Formula & Space group & System & Functional & Calculated band-gap energy [eV] \\
\hline
W3VS7Se & P3m1, no. 156 & +2.4% (0001) biaxial strain, out-of-plane dimension fixed & PBE+D3(BJ) & 0.00 \\